First-principles data

cubic Sc₃MgO [Pm3̄m] (on the lattice of Sc3ZnO) was studied in r2SCAN+rVV10, where its density of states within about 0.2 eV of the Fermi level equals 0.448 states/eV per atom, its Drude plasma energy (mean over directions) equals 3.081 eV and its resistivity times mean free path, ρλ (mean over directions) equals 19.09 10⁻¹⁶ Ω m².